First-principles data

We ran DFT (PBEsol) on Sn4C3Ge [P3m1] (biaxial ε_∥ = +0.75%, (11-20) plane) and found that its density of states within about 0.2 eV of the Fermi energy is 0.263 states/eV per atom, its energy difference ΔE with respect to the unstrained lattice is 0.964 meV per atom and its average in-plane stress (tensile positive) is 1.420 GPa.
We ran PET-OMat-S (machine-learned potential) on WAl [Cmmm] and found that its cell volume per atom is 15.5 Å3/atom.
We ran r2SCAN meta-GGA on Mn2PCl [Cm] (remark: doubtful: it includes the strain energy of another functional's geometry) and found that its E_form is -0.82 eV/atom.
We ran DFT-LDA on an ultrathin sheet of boron nitride (BN) (remark: without LO-TO splitting) and found that its highest Γ-point phonon frequency is 1388 cm^-1.